compound & space group & system & theory & remark & calculated band gap [eV] & experimental value \\
\hline
In6GaAlN8 & Pm & - & DFT-PBEsol & doubtful: the gap is so narrow that the bands may be crossed or inverted & 0.10 & - \\
CaCo4O8 & R-3m & +2% uniaxial strain along [0001] & DFT-PBEsol & - & 0.00 & - \\
WMoS3Se & P3m1 & -2.25% biaxial strain in the (0001) plane, other dimensions held & PBE+D3(BJ) & - & 0.71 & - \\
BeHgZn2Te4 & Pm & - & HSE06@PBE & - & 1.70 & - \\
HgCs$_{2}$O$_{2}$ & #139 & ε$_{biax}$ = +2% in the (001) plane & SCAN & - & 2.53 & - \\
CsGaO2 & P4/mmm & - & rev-vdW-DF2 & - & 0.00 & - \\
MoW$_{3}$Si$_{8}$ & #10 & ε$_{biax}$ = -1.5% in the (010) plane & DFT-PBEsol & - & 0.00 & - \\
rock-salt BaO & - & - & GW (G0W0 from LDA) & - & 3.44 & band gap = 4.0 eV (rocksalt) \\
double perovskite TiLa$_{2}$MgO$_{6}$ & - & pressure: 12 GPa & DFT-PBE & - & 3.30 & - \\
ZrSi$_{3}$C$_{2}$Ge$_{2}$ & #35 & pressure: 5 GPa & DFT-PBE & - & 0.00 & - \\
NaBrF & #139 & - & B3LYP & - & 2.48 & - \\
CdZnS2 & P-4m2 & - & DFT (LDA) & - & 1.33 & - \\